Calculated properties

* Ta2MnCo3 (space group #166): r2SCAN, from the Fermi surface mean plasma frequency 2.84 eV
* Ni9Si (space group #2): r2SCAN, from the Fermi surface mean plasma frequency 4.68 eV
* ScNi4Zn (space group #216): r2SCAN, from the Fermi surface mean plasma frequency 4.02 eV
* HfCoSi (space group #62): r2SCAN, from the Fermi surface mean plasma frequency 1.83 eV
* Co2WAl (space group #225): r2SCAN, from the Fermi surface mean plasma frequency 3.97 eV
* Mn5Ge3 (space group #193): r2SCAN, from the Fermi surface mean plasma frequency 2.97 eV
* Ti2NiCu3Al2 (space group Pn-3m): r2SCAN, from the Fermi surface mean plasma frequency 3.79 eV
* cubic Laves phase ThIr2: r2SCAN, from the Fermi surface mean plasma frequency 4.13 eV
* FeAl6 (space group Cmcm): r2SCAN, from the Fermi surface mean plasma frequency 3.23 eV
* Ta4MnAl7 (space group #166): r2SCAN, from the Fermi surface mean plasma frequency 2.59 eV
* Ta3WNi2 (space group #42): r2SCAN, from the Fermi surface mean plasma frequency 3.38 eV
* B2 NiAl (space group Pm-3m): r2SCAN, from the Fermi surface mean plasma frequency 7.34 eV
* TaNi5 (space group F-43m): r2SCAN, from the Fermi surface mean plasma frequency 3.38 eV
* Ru2Si (space group #62): r2SCAN, from the Fermi surface mean plasma frequency 3.62 eV
* YPd5Bi2 (space group #139): r2SCAN, from the Fermi surface mean plasma frequency 3.99 eV
* Ni13Si3 (space group #229): r2SCAN, from the Fermi surface mean plasma frequency 3.34 eV
* Zr2Ni3Si (space group #194): r2SCAN, from the Fermi surface mean plasma frequency 2.62 eV
* Ti3Co4Cu (space group #166): r2SCAN, from the Fermi surface mean plasma frequency 3.13 eV
* Tc3FeAl8 (space group #123): r2SCAN, from the Fermi surface mean plasma frequency 2.65 eV
* AcAl2 (space group #191): r2SCAN, from the Fermi surface mean plasma frequency 3.72 eV
* Co4AlGe3 (space group R3): r2SCAN, from the Fermi surface mean plasma frequency 2.69 eV
* HfGe (space group Pnma): r2SCAN, from the Fermi surface mean plasma frequency 2.56 eV
* Co6AlGe (space group #123): r2SCAN, from the Fermi surface mean plasma frequency 5.89 eV
* LaNi2Ru3 (space group #191): r2SCAN, from the Fermi surface mean plasma frequency 4.89 eV